Calculated properties

WRh2Cu (I4/mmm, tetragonal) was studied in DFT (PBEsol), where its electronic DOS in a window of about ±0.2 eV centered on the Fermi energy equals 0.446 states/eV per atom, its Fermi-surface average of vF equals 5.582 10⁵ m/s, its Hill-averaged shear modulus GH equals 117.7 GPa, its polycrystalline Young's modulus (Hill) equals 310.6 GPa, its elastic stiffness constant C11 equals 370.2 GPa and its elastic stiffness constant C12 equals 230.8 GPa.